Calculated properties

Within GFN1-xTB (tight binding), monoclinic ordered Bi4Te1.5Se0.5S in Pm (remark: doubtful: it relaxed to a cell whose proportions differ from the given one's by over 8%) is found to have an energy relative to the composition-weighted average of Bi4Se2S and Bi4Te2S in their R-3m forms of 2.607 meV per atom.